[PBEsol] MoFe₂ (space group P6₃/mmc, #194), biaxial ε_∥ = +1.5%, (112̄0) plane (remark: doubtful): unit cell dimension c = 7.749 Å, calculated density = 9.618 g/cm^3, mean nearest-neighbour (NN) spacing = 2.409 Å, smallest first-neighbour distance of iron = 2.228 Å, distance from Fe to its farthest first-shell neighbor = 2.377 Å, strain perpendicular to the (112̄0) plane = -1.024 %; vs measured: unstrained MoFe2 (MgZn2 type, P63/mmc): a = 4.745, c = 7.734 Å (X-ray diffraction)
[r²SCAN+D3(BJ)] C4HN5 (space group P21/c): directionally averaged hole effective mass (harmonic mean) = 5.282 m0
[MACE-MPA-0 (machine-learned potential)] MnMoWV (space group P4₂/mmc, #131), +1% strain along [001], no Poisson relaxation: ΔE vs. the undeformed cell = 1.974 meV/atom, uniaxial stress (tension positive) = 4.370 GPa
[MACE-MPA-0 (machine-learned potential)] Ga₂Te₅ (space group C2/m, #12) (remark: doubtful: it relaxed to a cell whose proportions differ from the given one's by over 8%): Hill shear modulus = 9.41 GPa, Young's modulus (Voigt–Reuss–Hill average) = 25.45 GPa, ν (Hill average) = 0.352, speed of sound (longitudinal, polycrystalline) = 2.681 km/s, transverse elastic wave velocity in the polycrystal = 1.280 km/s, Debye temperature derived from elastic moduli = 134.9 K